Simulation summary

- MgCd2In2SiO8 (Cm): PBE formation energy -1.76 eV atom⁻¹
- trigonal Al$_2$CS (P3m1): MACE-MPA-0+D3(BJ) (machine-learned potential) formation energy -0.58 eV atom⁻¹
- orthorhombic ordered NbAs$_{0.5}$P$_{0.5}$ (Imm2): PET-OMAD-S (machine-learned potential) formation energy -0.92 eV atom⁻¹
- Si3GeN4O2 (P1): PBE+D3(BJ) (remark: doubtful: it includes the strain energy of another functional's geometry) formation energy -1.39 eV atom⁻¹
- cubic intermetallic Co$_3$Ag (Pm-3m): PBE formation energy 0.35 eV atom⁻¹
- orthorhombic TiGeSi (Fdd2): PBEsol formation energy -0.58 eV atom⁻¹
- monoclinic VMoGe$_4$ (vanadium molybdenum germanide) (P2$_1$/m): PBEsol formation energy -0.24 eV atom⁻¹
- TiNiGeSi (Pmn21): LDA (remark: doubtful: it includes the strain energy of another functional's geometry) formation energy -0.49 eV atom⁻¹
- tetragonal ordered Hf$_{0.25}$Ti$_{0.5}$Zr$_{0.25}$O$_2$ (P422): LAK (remark: doubtful: it includes the strain energy of another functional's geometry) formation energy -3.59 eV atom⁻¹
- cubic diruthenium phosphide (Fm-3m): MACE-MPA-0 (machine-learned potential) formation energy -0.33 eV atom⁻¹
- monoclinic TiHf$_2$NbO$_8$ (titanium hafnium niobium oxide) (C2/m): AM05 (remark: doubtful) formation energy -3.23 eV atom⁻¹
- trigonal CaAl$_2$PbSi (calcium aluminum lead silicide) (P3m1): PBE+D3(BJ) (remark: doubtful: it includes the strain energy of another functional's geometry) formation energy -0.12 eV atom⁻¹
- trigonal ordered Ge$_{0.5}$Si$_{4.5}$C (P3m1): r²SCAN (remark: doubtful: it includes the strain energy of another functional's geometry) formation energy 0.35 eV atom⁻¹
- CdMgAl3GaO8 (R3m): SevenNet-0 (machine-learned potential) formation energy -2.52 eV atom⁻¹
- monoclinic Ni$_3$Sn$_2$Sb$_2$ (nickel tin antimonide) (C2/m): PBEsol formation energy -0.26 eV atom⁻¹
- triclinic In$_2$CdSeS$_3$ (P1): MACE-MPA-0+D3(BJ) (machine-learned potential) formation energy -0.64 eV atom⁻¹
- ilmenite-type sodium niobate: PBEsol formation energy -2.61 eV atom⁻¹; vs lab value: NaNbO3 (rhombic, Pbcm): formation enthalpy = -1325 kJ/mol, or -2.747 eV/atom (298 K)
- monoclinic Al$_2$GaSb$_3$ (aluminum gallium antimonide) (Cc): WC (remark: doubtful: it includes the strain energy of another functional's geometry) formation energy -0.12 eV atom⁻¹
- rhombohedral GdInN$_2$ (gadolinium indium nitride) (R-3m): r²SCAN formation energy -0.90 eV atom⁻¹
- orthorhombic ordered Al$_{0.5}$Ga$_{0.5}$H$_3$ (Imma): PET-OMAD-S (machine-learned potential) formation energy 0.11 eV atom⁻¹
- monoclinic ordered In$_{0.875}$Al$_{0.125}$P$_{0.25}$As$_{0.75}$ (Pm): PBE formation energy -0.26 eV atom⁻¹
- monoclinic Al$_2$B$_3$As$_3$P$_2$ (Cm): PET-MAD-S 1.6+D3(BJ) (machine-learned potential) formation energy -0.20 eV atom⁻¹
- trigonal AlIn$_2$PSb$_2$ (P3m1): PBEsol formation energy -0.07 eV atom⁻¹
- orthorhombic gold(I) sulfate (Fddd), freestanding sheet, layer number N = 1: PBE+D3(BJ) formation energy -0.51 eV atom⁻¹